DFT results

When the nickel copper tin antimonide Ni6Cu3Sn2Sb [P-3m1] is calculated with r2SCAN+rVV10, the mean atomic volume is 12.8 Å3/atom.
We ran r2SCAN on a neutral vacancy on the Cl sublattice (V_Cl) in K5F4Cl [R-3m] (40-atom cell, from the pure elements) and found that its energy of formation is 4.86 eV.
When S at the Se position (S_Se) (site 5 of 7) in yttrium scandium selenide Y4ScSe7 [Cm] (1 in 21) is calculated with rev-vdW-DF2, the DOS within ~0.4 eV of EF is 0.238 states/eV per atom.
We ran rVV10 on ZnSbI [Cmcm] and found that its Voigt–Reuss–Hill shear modulus is 11.90 GPa, its Young's modulus (Voigt–Reuss–Hill average) is 30.51 GPa and its Poisson's ratio (Hill) is 0.281.
We ran r2SCAN on PbCdAsP [Cc] and found that its minimum nearest-neighbour distance is 2.566 Å.
When neutral antisite Co on the In sublattice (Co_In) (7-fold site) in Co3In7 intermetallic [Im-3m] (40-atom cell) is calculated with r2SCAN, the average outward displacement of the defect's nearest neighbors is -0.146 Å and the maximum change in position of a host atom is 0.182 Å.
We ran SevenNet-l3i5 (machine-learned potential) on RuSnPb intermetallic [Ima2] and found that its formation energy from the elements is -0.01 eV per atom.
When the magnesium cadmium zinc sulfide Mg2Cd2ZnS5 [Imm2] is calculated with PBEsol, the lowest optical phonon frequency at Γ (imaginary shown as negative) is 42.93 1/cm.
When a (11-20) film of MoRuGe (about 8 Å thick (on the ordered crystal's own axes)) is calculated with LDA, the work function φ is 4.96 eV.
We ran r2SCAN+rVV10 on Ca at the Mg position (Ca_Mg) (next to 12 Mg) in Mg3Sc2Ru intermetallic [P4/mmm] (1 in 27) and found that its energy of substitution is 0.25 eV.
We ran r2SCAN on the (10-10) surface of Hf2Mn3Ga [P63/mmc] (12.7 Å film) and found that its DOS within ~0.2 eV of EF is 0.798 states/eV per atom, its spin polarisation in the vicinity of the Fermi level is -32.61 % and its largest local magnetic moment (spin contribution) is 4.019 μB.
When a (110) slab of Au5Ag4Zn4 intermetallic [I4/m] (21.3 Å film) is calculated with r2SCAN, the DOS within ~0.2 eV of EF is 0.271 states/eV per atom.